DFT results

When the band of the umbrella of CH3 bonded to N (4 modes per cell) at the reacting site after the step O-SiMe3* + SiH(NMe2)3 → O-SiH(NMe2)2* + SiMe3(NMe2) (earlier: SiMe3(NMe2) binds at O-H and loses NMe2 as HNMe2) on SiO2(101) (α-cristobalite, 4.9 single silanols/nm²) (cell covering 1.6 square nanometres) is calculated with r2SCAN+rVV10 (remark: such values missed their lab check in r2SCAN+rVV10; the product may have lower forms), the lowest harmonic normal-mode frequency within the band is 1430 cm^-1 and the position of the band's highest-lying mode in the harmonic approximation is 1463 cm^-1.